compound, symmetry, system, method, volume that one added As atom takes up [Å³], change of the cell's net moment with one As atom added [μB]
AlZr4N3, P63/mmc, interstitial As, r2SCAN, 6.0, 0.00